With transition-state theory on r2SCAN+rVV10 (no better than guessing on published processes), we obtain for the initial uptake of bis(ethylcyclopentadienyl)ruthenium after the inhibitor trichloro(propyl)silane (100 Pa; a full layer wherever it stays) on bare Cu(111) versus methylated amorphous SiO₂ (a model of SiOCH), with 2.8 Si-CH₃ and 1.4 OH per nm² (precursor gas at 10 Pa) (remark: this method missed its lab check on sticking probabilities; first steps on ideal surfaces, not a film's selectivity; one patch of a glass that a learned potential made; the limits are for a further step that takes 1 s or no time; the slab may have a lower form; this approach missed its lab check on selectivity; uptake on Cu(111) may be too high; uptake on SiOCH may be too high) a lower bound on the base-10 logarithm of the uptake rate on Cu(111) relative to SiOCH at 150 °C of 8.2 and an upper limit of the common logarithm of the uptake rate on Cu(111) divided by that on SiOCH, 150 °C of 12.1.